Computed values

CaPdIn [Pnma, orthorhombic] / r2SCAN+rVV10 / density: 6.49 g/cm³ / signed distance to the hull of all other phases (positive above): -27 meV per atom / cohesion energy: 3.86 eV atom⁻¹ / D(E_F): 0.43 per eV per atom
DyZnSb₂ [P4/nmm, tetragonal] / r2SCAN / density: 8.01 g/cm³ / signed distance to the hull of all other phases (positive above): 159 meV per atom / D(E_F): 0.41 per eV per atom
MgPdSi [P6̄2m, hexagonal] / r2SCAN / density: 5.52 g/cm³ / cohesion energy: 3.97 eV atom⁻¹ / D(E_F): 0.322 per eV per atom
MnBr₂ [P2/m, monoclinic] / r2SCAN+rVV10 / density: 4.60 g/cm³ / signed distance to the hull of all other phases (positive above): 21 meV per atom / cohesion energy: 3.34 eV atom⁻¹; vs experiment: MnBr2 (P-3m1): cohesive energy 3.09 eV per atom (heats of formation); MnBr2 (hexagonal, P-3m1): density 4.38 g/cm³